H_i at the Σ5 (310)[001] STGB in NiAl (CsCl type), solute coverage of 3.86 nm⁻²
functional: r²SCAN
shortest H–Ni interatomic distance: 1.66 Å
GB expansion along the plane normal, referenced to the clean GB: 0.07 Å